With r²SCAN+U, we obtain for the (0001) surface of rubidium thallium vanadium oxide (Rb2Tl2V2O7) (space group P-3m1, #164) an energy of adsorption Ead of H bound to an anion of 0.51 eV.
With DFT-r2SCAN, we obtain for intermetallic Cu7GaAl4 (space group P-1, #2) a bulk modulus B of 138 GPa.
Calculations on the (310) surface of V5Se4 (space group I4/m) with DFT-PBEsol yield a γ_surf of 0.79 J/m^2.
Calculations on BaZn(SeO3)2 (space group P2_1/c, #14) with DFT-r2SCAN (remark: with most of the surface rearranged) yield an elongation of the Wulff polyhedron of 1.1, a Wulff shape flatness of 1.04, a surface area fraction of the dominant form on the equilibrium crystal shape of 34 %, an average surface energy of the equilibrium crystal shape of 0.41 J/m^2, a nanoparticle formation energy (size 5 nm) of -1.575 eV per atom and an equilibrium morphology sphericity of 0.907.
Calculations on LaGeBO5 (space group P31) with DFT-r2SCAN yield a magnetic moment per atom of 0.00 μB/atom.
With DFT-r2SCAN, we obtain for Ti16Ge4CN7 (space group Pm, #6) (spin-paired calculation) a theoretical density of 5.59 g/cm^3, a cohesion energy of 6.05 eV per atom and a total density of states (TDOS) at EF of 0.444 per eV per atom.
With DFT-r2SCAN, we obtain for Ni4GeB (space group P2_1/m, #11) a theoretical density of 8.52 g/cm^3, an E_compound − E_competing phases of 64 meV atom⁻¹, a cohesion energy of 5.00 eV per atom and a total density of states (TDOS) at EF of 0.53 per eV per atom.
Calculations on the (32-51) surface of intermetallic MgAg12Zn6 (space group R-3, #148) with DFT-r2SCAN yield a γ_surf of 0.93 J/m^2.
Calculations on a neutral O vacancy (V_O) in spinel zinc indate (space group Fd-3m, #227) with DFT-r2SCAN yield a change in total cell magnetization due to one vacancy of 0.00 Bohr magnetons.
Calculations on gold scandium oxide (AuSc3O6) (space group P-1, #2) with r²SCAN+rVV10 yield a volume per atom of 11.4 Å³ per atom.
Calculations on silver magnesium indium sulfide (AgMg2InS4) (space group Pmn2_1, #31) with r²SCAN+U, scaled to measurement yield a Mn²⁺ luminescence energy from r2SCAN+U of 2.17 eV.
With DFT-r2SCAN, we obtain for sodium hexatitanate (space group C2/m, #12) a theoretical density of 3.51 g/cm^3, an E_compound − E_competing phases of -2 meV atom⁻¹ and a cohesion energy of 6.36 eV per atom.
Calculations on V2SiC (space group P6_3/mmc, #194) with DFT-r2SCAN yield a calculated band gap of 0.00 eV.
With r²SCAN+U, we obtain for CrTiNbO6 (space group P42nm) an enthalpy of formation of -2.93 eV per atom.
With r²SCAN+rVV10, we obtain for Ti3TaN (space group Pm-3m) an enthalpy of formation of -0.83 eV per atom.
With DFT-r2SCAN, we obtain for the (01-2) surface of PbZr15O32 (space group P1) a γ_surf of 1.39 J/m^2.
Calculations on hafnium copper germanide (HfCuGe) (space group I4/mmm, #139) with DFT-r2SCAN yield a rigidity modulus of 87 GPa and a modulus of elasticity of 219 GPa.
With DFT-r2SCAN, we obtain for the (001) surface of intermetallic Cr3MnAl2 (space group P4mm, #99) (remark: on the Cr side of (001), with the saddle 0.31 eV below the gas) a r2SCAN activation energy for N2 dissociation from the gas phase of 0.00 eV.
With r²SCAN+rVV10, we obtain for the (010) surface of MnGa3(NO2)4(NO3)16 (space group P1, #1) (remark: perhaps lowered by a distortion) a γ_surf of 0.27 J/m^2.
Calculations on barium disilicate (space group Cmce, #64) with DFT-r2SCAN yield a bulk modulus B of 121 GPa.
Calculations on Ga2GeO5 (space group Pnnm, #58) with DFT-HSE06 yield a calculated band gap of 4.50 eV.
With DFT-r2SCAN, we obtain for NiIr3O6 (space group P2/m) a magnetic moment per atom of 0.16 μB/atom.
Calculations on A-site-ordered perovskite YCu3Fe4O12 with DFT-r2SCAN yield a magnetic moment per atom of 0.70 μB/atom.
Calculations on magnesium mercury sulfide (MgHgS2) (space group I-42d, #122) with a fit to the RPA's screening (on r²SCAN's bands) yield a range-separation parameter of the model dielectric function of 1.20 Å⁻¹.